Computed values

RPBE//rev-vdW-DF2 gives the elementary step CH₃CH(CH₂)CH₃* + * → CH₃C(CH₂)CH₃* + H* on RuAl(100) with Al termination an E_a from the adsorbed reactant of 0.98 eV.
r2SCAN+rVV10//rev-vdW-DF2 predicts that *Cu(C₂H₄) → *Cu + *C₂H₄ on Cu(111) (remark: the same calculation in rev-vdW-DF2 missed its lab check) has an E_a from the adsorbed reactant of 0.92 eV.
r2SCAN+rVV10//rev-vdW-DF2 gives breakdown of Ni(CH₂CHCH₂)₂ already adsorbed on nickel (111) into Ni(CH₂CHCH₂)* and CH₂CHCH₂* (remark: the same calculation in rev-vdW-DF2 missed its lab check; close to its periodic image, so may depend on the cell's size; it probably has a faster way to split; DFT didn't follow the whole path) an E_a from the adsorbed reactant of 0.38 eV and a transition-state energy referenced to the vapour-phase reactant of -1.96 eV.
optB88-vdW//rev-vdW-DF2 predicts that the surface reaction CH₂CC(ads) → CH₂C(ads) + C(ads) on Ru/Si-terminated, CsCl-structured RuSi(110) (remark: the same calculation in rev-vdW-DF2 missed its lab check) has an E_a from the adsorbed reactant of 1.59 eV.
r2SCAN+rVV10//rev-vdW-DF2 predicts that the formation of acac_ads and H_ads from Hacac_ads on the Mo(110) slab (Hacac: acetylacetone (enol), acac: acetylacetonate) (remark: the same calculation in rev-vdW-DF2 missed its lab check) has an E_a from the adsorbed reactant of 0.63 eV and a transition-state energy referenced to the vapour-phase reactant of -2.30 eV.
rev-vdW-DF2 gives the reaction Sc(acac)* → Sc(CH3C(O)CHC(CH2)O)* + H* on Al/Sc-terminated Al3Sc(111) (acac: acetylacetonate) (remark: this method missed its lab check) an E_a from the adsorbed reactant of 0.79 eV.
RPBE//rev-vdW-DF2 predicts that the reaction Ru(C2H5)Cp(CO)2* → Ru(CH3CH)Cp(CO)2* + H* on Ru(0001) precovered with 1.3 (Cp) per nm² (slab cell with a surface area of 1.59 nm²) has an E_a from the adsorbed reactant of 0.50 eV, a transition-state energy referenced to the vapour-phase reactant of 0.30 eV and a ΔE_TS relative to the clean surface (gas-phase reference for both) of 0.18 eV.
RPBE//rev-vdW-DF2 gives the surface reaction HCN_ads → CN_ads + H_ads on NiAl(110), Al/Ni termination an E_a from the adsorbed reactant of 1.08 eV and a transition-state energy referenced to the vapour-phase reactant of 0.67 eV.
optB88-vdW//rev-vdW-DF2 gives splitting of an adsorbed CO species into atomic C and atomic O, both adsorbed on Pt(111) (remark: the same calculation in rev-vdW-DF2 missed its lab check) an E_a from the adsorbed reactant of 3.63 eV and a transition-state energy referenced to the vapour-phase reactant of 1.81 eV.
r2SCAN+rVV10//rev-vdW-DF2 gives H₂ dissociation (H₂* → 2 H*) on Ir(111) with 1.9 preadsorbed CH₂CHCH₂ per nm² (slab cell with a surface area of 1.03 nm²) (remark: the same calculation in rev-vdW-DF2 missed its lab check on clean surfaces' barriers; the saddle is mainly another motion than the bond's breaking) an E_a from the adsorbed reactant of 0.08 eV, a reverse barrier height, E_b,rev, from products at infinite separation on the surface of 1.09 eV and a transition-state energy referenced to the vapour-phase reactant of -0.01 eV.
rev-vdW-DF2 predicts that the reaction NH2NH* → NH2N* + H* on N-terminated ε-TaN(10-11) (remark: this method missed its lab check) has an E_a from the adsorbed reactant of 0.87 eV.
rev-vdW-DF2 gives the Ti(CH₃)* ⟶ Ti* + CH₃* dissociation on the mixed N/Ti-terminated (100) facet of TiN (remark: this method missed its lab check) an E_a from the adsorbed reactant of 1.17 eV.
rev-vdW-DF2 gives the elementary step MoOCl₄* + * → MoOCl₃* + Cl* on Mo₃Si(110) with Si termination (remark: this method missed its lab check) an E_a from the adsorbed reactant of 0.08 eV and a transition-state energy referenced to the vapour-phase reactant of -3.41 eV.
r2SCAN+rVV10//rev-vdW-DF2 predicts that the reaction RhCl(PF3)2* → RhCl(PF3)* + PF3* on Rh(111) precovered with 5.1 C2H5 per nm² (1.57 nm² cell) (remark: the same calculation in rev-vdW-DF2 missed its lab check on clean surfaces' barriers; the slab's lower magnetic state isn't used) has an E_a from the adsorbed reactant of 0.14 eV, a transition-state energy referenced to the vapour-phase reactant of -2.10 eV and a ΔE_TS relative to the clean surface (gas-phase reference for both) of 1.58 eV.
r2SCAN+rVV10//rev-vdW-DF2 predicts that the surface reaction SiH₂Cl₂(ad) → SiHCl₂(ad) + H(ad) on the Si termination of C54-TiSi₂(111) in the presence of 10.3 preadsorbed Cl atoms per nm² (slab cell with a surface area of 1.36 nm²) (remark: the same calculation in rev-vdW-DF2 missed its lab check on clean surfaces' barriers; the surface itself rearranges; the layer rearranges into a lower form than its reference; an adsorbed state may be short-lived; the layer has a lower arrangement that the search missed; counts from the reactant's rearranged layer; the top may be too high, as its layer is in a higher form than the reactant's; may include a further rebuilding of the surface) has an E_a from the adsorbed reactant of 1.61 eV.
rev-vdW-DF2 gives the reaction Al(CH3CH(CH2)CH3)2(acac)* → Al(CH3CH(CH2)CH3)(acac)* + CH3CH(CH2)CH3* on Al-terminated θ-CuAl2(001) (acac: acetylacetonate) (remark: this method missed its lab check; the saddle has no imaginary mode on a rigid slab) an E_a from the adsorbed reactant of 0.66 eV and a transition-state energy referenced to the vapour-phase reactant of -1.39 eV.
r2SCAN+rVV10//rev-vdW-DF2 predicts that the elementary step AlH(CH₃)₂F* + * → Al(CH₃)₂F* + H* on Al₃Ti(110) with Al termination (remark: the same calculation in rev-vdW-DF2 missed its lab check; the top lies below the separated reactants or products) has an E_a from the adsorbed reactant of -0.04 eV.
rev-vdW-DF2 gives the loss of one H atom from adsorbed CH₂C(C)NH₂ to the Co(0001) surface, leaving CHC(C)NH₂* and H* (remark: this method missed its lab check) an E_a from the adsorbed reactant of 0.48 eV.
RPBE//rev-vdW-DF2 predicts that H atom transfer from adsorbed SiHF₃ to the Si-terminated (112) surface of tetragonal WSi₂, leaving SiF₃* has an E_a from the adsorbed reactant of 0.69 eV and a transition-state energy referenced to the vapour-phase reactant of 0.79 eV.
optB88-vdW//rev-vdW-DF2 gives the surface reaction AlH(CH₂CHCH₂)_ads → Al(CH₂CHCH₂)_ads + H_ads on IrAl(110), Al/Ir termination (remark: the same calculation in rev-vdW-DF2 missed its lab check) an E_a from the adsorbed reactant of 0.18 eV.
RPBE//rev-vdW-DF2 gives the reaction SiCl3N(C(CH3)(NCH3))(CH3)* → SiCl2N(C(CH3)(NCH3))(CH3)* + Cl* on Si-terminated IrSi(011) (axes b < a < c) (remark: a lower, chelated state may have been missed; DFT didn't follow the whole path; the reactant is unbound in this method, so this means little) an E_a from the adsorbed reactant of 0.65 eV.
RPBE//rev-vdW-DF2 predicts that the formation of COH* and H* from adsorbed CHOH on (010)-oriented ScSi with Sc/Si surface termination (Miller indices for c < a < b) has an E_a from the adsorbed reactant of 1.14 eV.
rev-vdW-DF2 predicts that the reaction Si2H6* → 2 SiH3* on Si-terminated tetragonal MoSi2(112) precovered with 12.1 O per nm² (slab cell with a surface area of 1.24 nm²) (remark: this method missed its lab check on clean surfaces' barriers; the surface itself rearranges; the layer has a lower arrangement that the search missed; the layer rearranges into a lower form than its reference; may include a further rebuilding of the surface; only an estimate, as no saddle converged) has an E_a from the adsorbed reactant of 2.11 eV and a reverse barrier height, E_b,rev, from products at infinite separation on the surface of 2.00 eV.
r2SCAN+rVV10//rev-vdW-DF2 gives the reaction SiC* → C* + Si* on Si-terminated CoSi2(111) (remark: the same calculation in rev-vdW-DF2 missed its lab check) an E_a from the adsorbed reactant of 1.15 eV.